Computed values

SrCo3P2 (space group C2/m, No. 12) was studied in r2SCAN, where its magnetization equals 0.023 T and its spin polarization at the Fermi level equals -4 %.